Task: estimate the MACE-MPA-0 (machine-learned potential) result for the (010) surface of orthorhombic AlH₃ [Pnnm, orthorhombic] (7.4 Å thick).
Answer: surface energy 0.29 J/m²

Q: What does GGA-PBE give for the (11-20) surface of Al2CO [P-6m2] (5.1 Å film) (remark: doubtful: it includes the strain energy of another functional's geometry)?
A: The surface energy is 1.23 J/m².